Simulation summary

Q: What does PBE0-D3(BJ)//ωB97X-D3(BJ) give for the gas-phase ion-pair formation e⁻ + C3F8 → i-C3F7⁺ + F⁻ + e⁻ (parent molecule: octafluoropropane) (remark: not checked against measurements)?
A: The thermochemical threshold energy at 0 K is 11.62 eV.

Task: estimate the PBEsol on r²SCAN+rVV10 geometries result for lanthanum replacing hafnium paired with a vacancy of oxygen at the 180-degree domain wall on (010) in polar orthorhombic (Pca21) Hf0.5Zr0.5O2 (tetragonal motif retained, polar layers lined up, [001] layered cation order, net defect charge +1 e, frac. coords (0, 0, 0) and (0.25, -0.25, 0.25) in the nonpolar parent, O site (CN 3), 53 Å² of DW per defect, DW migration via O displacement within its own cation tetrahedron) (remark: not checked against measurements; the defect changes its form as the wall passes; a layer can be half reversed, so the wall's places are only nominal; the defect's form is only metastable; the wall slides freely from some places; uncorrected for its images' field, which can attract the wall).
Answer: barrier for the wall to step through the defect (easier direction) 0.025 eV and barrier for the wall to step through the defect (harder direction) 1.312 eV